First-principles data

With HSE, we obtain for Al8P5Sb3 (Pm) (+2.25% equibiaxial strain in (010)) a cell volume per atom of 24.2 Å³ per atom. Calculations on B2 IrAl (Pm-3m) (-1.5% uniaxial strain along [001]) with PET-OMat-S (machine-learned potential) yield a strain energy of 2.161 meV/atom and a stress along the uniaxial loading direction (positive for tension) of -3.641 GPa. Calculations on Zr4RuCu (Cmmm) (+0.5% equibiaxial strain in (100)) with GGA-PBEsol yield a N(E) within ~0.2 eV of EF of 0.638 states/eV per atom, a strain energy of 0.559 meV/atom and a direction-averaged in-plane stress σip (positive for tension) of 0.963 GPa. With r²SCAN, we obtain for Ag2HgSiSe4 (Pmn2_1) a lowest zone-center optical phonon frequency (negative if imaginary) of 12.76 cm-1. With HSE, we obtain for InAl4As2Sb3 (Cm) a heat of formation of -0.37 eV atom⁻¹. With SCAN+rVV10, we obtain for Mo4GaGe (P4/mmm) (remark: doubtful: it includes the strain energy of another functional's geometry) a heat of formation of -0.08 eV atom⁻¹. With TM, we obtain for CaYPd4Ga2 (P-6m2) a cell volume per atom of 18.6 Å³ per atom. With GGA-PBEsol, we obtain for Pb5S2Se3 (I4/mmm) (remark: doubtful: the gap is so narrow that the bands may be inverted) a me* of 0.11 mₑ.